Calculated properties

Crystal, Space group, Case, Functional, Remark, Result, experimental value
NiB4O7, Cmcm, temperature: 300, r²SCAN+U, without scattering by spins, "largest principal value of the r2SCAN+U BTE lattice thermal conductivity tensor at 300 K 38.91 W m⁻¹ K⁻¹; directionally averaged isotopically pure lattice thermal conductivity κ_lat at 300 K from the Boltzmann transport equation with r²SCAN+U 37.96 W m⁻¹ K⁻¹; lattice thermal conductivity along the a axis at 300 K from the Boltzmann transport equation with r2SCAN+U 33.39 W m⁻¹ K⁻¹; b-axis lattice thermal conductivity κl at T = 300 K from Boltzmann transport theory at the r²SCAN+U level 37.85 W m⁻¹ K⁻¹; κL along c at 300 K (r2SCAN+U, phonon BTE) 38.91 W m⁻¹ K⁻¹", -
SnSb4As3, Pm, -, r2SCAN meta-GGA, -, compression modulus 34 GPa, -
2H-SiC, P6_3mc, -, "PBEsol, with HSE06's band energies", -, electron mobility weighted by the density-of-states effective mass to the power 3/2 710 cm²/Vs; mobility of electrons parallel to the crystallographic c axis 2300 cm²/Vs, -
ZnBe3Se4, I-42m, carriers: holes, "PBEsol, with the gap widened to HSE06's", -, ε∞ (scissor-corrected to the HSE06 gap) 5.7; static dielectric constant with the band gap corrected to the HSE06 value 8.0, -
NaCaPO4, Cmcm, -, r²SCAN+U, -, magnetic moment per atom 0.00 μB/atom, -
Be11CrO12, P4_2/mmc, -, r²SCAN+U, -, magnetic moment per atom 0.00 μB/atom, -
CsInSb3As, Pnma, -, r2SCAN meta-GGA, -, computed direct gap Eg^dir 0.77 eV, -
CuMoO4-III, P-1, -, Boltzmann equation in the hybrid HSE06, without scattering by spins, "ratio of κL along the most conductive direction to that along the least conductive at 300 K (Boltzmann transport, HSE06) 4.35; min. principal κL (300 K, BTE, HSE06) 1.91 W m⁻¹ K⁻¹; direction-averaged lattice thermal conductivity κ_lat at 300 K from the HSE06 phonon BTE 5.66 W m⁻¹ K⁻¹", -
S(21-31) slab, R-3, -, r²SCAN+rVV10, -, specific surface energy 0.18 J/m², -
PdBr2, Pnma, -, r2SCAN meta-GGA, -, compression modulus 9 GPa, -
KFe3Ti3NbO12, R3, -, "r²SCAN+U, with HSE06's ε∞", -, static dielectric constant 114.5, -
Cs2SnSi3As6, C2/c, -, "a learned potential, on a structure that the potential relaxed and DFT didn't", -, "MLIP-relaxed volume (no DFT relaxation) 27.86 A^3/atom; MLIP formation energy (MLIP-relaxed structure, no DFT relaxation) -0.315 eV atom⁻¹; MLP-predicted formation energy with respect to competing phases for a structure relaxed by the MLP only, without DFT 14 meV/atom", -
K2LiAsO3, C2/m, temperature: 300, "Boltzmann equation in PET-MAD, on a structure that the potential relaxed and DFT didn't", -, "κC/(κP + κC) at 300 K (phonon BTE, ML potential) 26.00 %; relative contribution of four-phonon processes to the scattering of heat-carrying modes at 300 K, from the Boltzmann transport equation with a machine-learned potential 21.0 %; Λ50 at 300 K (phonon BTE, MLIP) 8.1 nm; aa component of the lattice thermal conductivity tensor at 300 K (phonon Boltzmann equation, ML interatomic potential) 1.63 W m⁻¹ K⁻¹; MLIP-BTE κl ∥ b at 300 K 1.30 W m⁻¹ K⁻¹; phonon thermal conductivity along the c axis at 300 K from the BTE with an ML potential 1.02 W m⁻¹ K⁻¹", -
K2O, P-3m1, -, HSE06+D3, -, heat of formation -1.06 eV atom⁻¹, "K2O (cubic, Fm-3m): formation enthalpy -363.2 kJ/mol (298.15 K)"
InSnSiAs, R3m, temperature: 300, "Boltzmann equation in PET-MAD, on a structure that the potential relaxed and DFT didn't", -, "MLIP-BTE ⟨κ_lat⟩ at 300 K 28.30 W m⁻¹ K⁻¹; κL along the highest-κL direction (BTE, MLIP, 300 K) 29.12 W m⁻¹ K⁻¹; lowest principal lattice thermal conductivity (LTC) at 300 K from a phonon BTE calculation with a machine learning potential (MLP) 26.65 W m⁻¹ K⁻¹; κL,max/κL,min at 300 K (MLIP, BTE) 1.09; isotropic average of κl at 300 K in the absence of isotopic disorder (MLFF-based Boltzmann transport calculation) 29.04 W m⁻¹ K⁻¹; MLIP-predicted mean relative line width of the phonon modes at 300 K from the Peierls-Boltzmann equation 0.76 %", -
stannite-type Ag2ZnSnS4, -, -, "AMSET without the carriers' screening of phonons (r²SCAN's bands fitted to HSE06's, with spin-orbit coupling)", -, "relative contribution of polar optical phonons to hole scattering in the pure crystal at 600 K 90 %; best-to-worst-axis S²σ ratio at 600 K from AMSET, at the hole concentration that maximises the best-axis S²σ 1.3; p-type PF_max (AMSET, best axis, 600 K) 10.3 μW/(cm K²); AMSET electrical conductivity at 600 K for a hole concentration of 10¹⁹ cm⁻³ 13 S/cm; μp from AMSET at 600 K and 10¹⁹ holes/cm³ 8 cm²/Vs", -
Cu12Si5O16, I23, -, HSE06 hybrid DFT, -, heat of formation -1.53 eV atom⁻¹, -
NaBa3O2, Pmmn, -, r2SCAN meta-GGA, -, shear modulus 3 GPa; modulus of elasticity 8 GPa, -
ScAsS3, P2_1/m, -, HSE06 hybrid DFT, -, computed bandgap energy 0.98 eV, -
Mo2TcSi, P4_2/mmc, -, r2SCAN meta-GGA, -, ρ_calc 9.25 g cm⁻³; decomposition energy (negative if stable) 43 meV/atom; energy of cohesion 5.83 eV atom⁻¹; total DOS at the Fermi energy 0.55 per eV per atom, -
HfSn2S4, Pnma, -, HSE06 hybrid DFT, -, "Nv*K* (electrons, HSE06) 2.3; smallest principal electron effective mass (HSE06) 0.31 m₀; me* (HSE06, heaviest direction) 5.96 m₀; smallest HSE06 direct gap between the first and second conduction bands near the band edge 0.00 eV; assured electron Fermi-surface complexity factor Nv*K* at the HSE06 level 2.3; assured conduction-band density of states effective mass at the HSE06 level 1.34 m₀", -
Sc2GeSe4, R-3m, -, r²SCAN+rVV10, -, compression modulus 40 GPa, -
La2BeGeO6, C2, -, r2SCAN meta-GGA, -, volume 13.3 A^3/atom, -
Ni2HgCd, Fdd2, -, r2SCAN meta-GGA, -, heat of formation 0.07 eV atom⁻¹, -
tetragonal WSi2(110) slab, -, -, r2SCAN meta-GGA, -, WF 4.22 eV, WSi2 (I4/mmm): work function 4.62 eV
MnIr2Se4, P2/m, -, HSE06 hybrid DFT, -, computed direct gap Eg^dir 0.47 eV, -
Cu2O(111) slab, Pn-3m, -, r2SCAN meta-GGA, -, specific surface energy 0.83 J/m², -
PbW4O12, Im-3m, -, r2SCAN meta-GGA, -, computed bandgap energy 0.00 eV, -
MgSnAsP, I2_12_12_1, -, HSE06 hybrid DFT, -, computed direct gap Eg^dir 1.72 eV, -
Na2Ta3S6, P-62m, -, r2SCAN meta-GGA, -, shear modulus 37 GPa; modulus of elasticity 94 GPa, -
SrMg2Mo3O12(01-12) slab, R-3c, -, r2SCAN meta-GGA, perhaps lowered by a distortion, specific surface energy 0.48 J/m², -
rhombohedral BiAlO3, R3c, -, DD-RSH-CAM with spin-orbit coupling, -, computed DD-RSH-CAM minimum direct gap minus fundamental gap 0.00 eV, -